{"compound": "HfZr2NbO8", "space_group": "Pmm2", "system": "+2% (001) biaxial strain", "method": "GGA-PBEsol", "strain-induced change in total energy [meV per atom]": 15.07, "average of the two in-plane principal stresses (tension taken as positive) [GPa]": 11.19}
{"compound": "Sc2TlBi3", "space_group": "P-6m2", "method": "GGA-PBEsol", "density of states N(E) averaged over approximately EF ± 0.2 eV [states/eV per atom]": 0.644}
{"compound": "Ga2InAsSb2", "space_group": "I-4m2", "system": "strained +4.5% in shear between [001] and [110]", "method": "MACE-MPA-0 (machine-learned potential)", "strain-induced change in total energy [meV per atom]": -1.660, "stress in shear [GPa]": 0.056}
{"compound": "W2MoO9", "space_group": "P-3m1", "system": "+2% (0001) biaxial strain", "method": "GGA-PBE", "remark": "doubtful: the gap is so narrow that the bands may be inverted", "electron effective mass m* [m_e]": 0.23}
{"compound": "WNb4C5", "space_group": "R-3m", "method": "PW91", "density of states N(E) averaged over approximately EF ± 0.2 eV [states/eV per atom]": 0.408}
{"compound": "LiNbO2S", "space_group": "Cc", "system": "+1.5% (001) biaxial strain", "method": "GGA-PBE", "calculated bandgap [eV]": 0.63}
{"compound": "BAlN2", "space_group": "P-6m2", "method": "GGA-PBE", "electron effective mass m* [m_e]": 0.55}
{"compound": "Pt3PdSi4", "space_group": "Pm", "system": "-2% (010) biaxial strain", "method": "MACE-MPA-0 (machine-learned potential)", "average volume per atom [Å³/atom]": 14.9}
{"compound": "BaCaHf2O6", "space_group": "Fm-3m", "method": "GGA-PBE", "average volume per atom [Å³/atom]": 14.3}
{"compound": "TiSiC2", "space_group": "P3m1", "system": "-1.2% (0001) biaxial strain", "method": "GLLB-SC", "calculated smallest valence-to-conduction band gap at the same k-point [eV]": 1.938}
{"compound": "Be2ZnCd3O6", "space_group": "P1", "method": "SevenNet-0+D3(BJ) (machine-learned potential)", "remark": "without LO-TO splitting", "ω_max(Γ) [1/cm]": 776}
{"compound": "In3P2As", "space_group": "I-4m2", "system": "-1.6% (100) biaxial strain", "method": "r²SCAN", "calculated smallest valence-to-conduction band gap at the same k-point [eV]": 0.711}
{"compound": "elpasolite Cs2KInF6", "system": "strained +4.5% in shear between [110] and [001]", "method": "GGA-PBEsol", "electron effective mass m* [m_e]": 0.53}
{"compound": "Sn3GeO8", "space_group": "Pmmm", "method": "PBE+D3(BJ)", "remark": "doubtful: it includes the strain energy of another functional's geometry", "energy relative to the ordered Immm structure [meV per atom]": 18.12}
{"compound": "In3AlN4", "space_group": "P3m1", "method": "HSE", "calculated bandgap [eV]": 1.16}
{"compound": "Ba2TiSnO6", "space_group": "Amm2", "system": "lattice fixed to that of Pb2TiSnO6", "method": "GGA-PBE", "remark": "doubtful", "calculated bandgap [eV]": 2.23}